First-principles data

Calculations on a free-standing (1̄11) slab of monoclinic (P21/c) Hf₀.₅Zr₀.₅O₂ with 5 cation layers (Hf and Zr in alternate planes, with 4 HF taken up on each face per 44 Å² cell) with r²SCAN+rVV10 (remark: not checked against measurements; sensitive to the arrangement of H) yield an average bond length in cation layer 1 from the surface with the higher vacuum level of 2.133 angstrom, an average bond length in cation layer 2 from the surface with the higher vacuum level of 2.133 angstrom, an average bond length in cation layer 3 from the surface with the higher vacuum level of 2.133 angstrom, an average bond length in cation layer 4 from the surface with the higher vacuum level of 2.132 angstrom and an average bond length in cation layer 5 from the surface with the higher vacuum level of 2.132 angstrom.
With r²SCAN+rVV10, we obtain for a free-standing (010) slab of polar orthorhombic (Pca21) HfO₂ with 12 cation layers (polar axis c, bare) (remark: not checked against measurements) an average bond length d_avg in cation layer 1 from the surface (mean of both sides of the slab) of 2.075 angstrom, an average bond length d_avg in cation layer 2 from the surface (mean of both sides of the slab) of 2.127 angstrom, an average bond length d_avg in cation layer 3 from the surface (mean of both sides of the slab) of 2.135 angstrom, an average bond length d_avg in cation layer 4 from the surface (mean of both sides of the slab) of 2.131 angstrom, an average bond length d_avg in cation layer 5 from the surface (mean of both sides of the slab) of 2.131 angstrom and an average bond length d_avg in cation layer 6 from the surface (mean of both sides of the slab) of 2.131 angstrom.
With r²SCAN+rVV10, we obtain for a free-standing (100) film of 6 cation layers cut from antipolar orthorhombic (Pbca) ZrO2 (indexed on a 10.1 × 5.3 × 5.1 Å cell, with 1 HF taken up on each face per 27 Å² cell) (remark: not checked against measurements) an average bond length d_avg in cation layer 1 from the surface (mean of both sides of the slab) of 2.098 angstrom, an average bond length d_avg in cation layer 2 from the surface (mean of both sides of the slab) of 2.149 angstrom and an average bond length d_avg in cation layer 3 from the surface (mean of both sides of the slab) of 2.152 angstrom.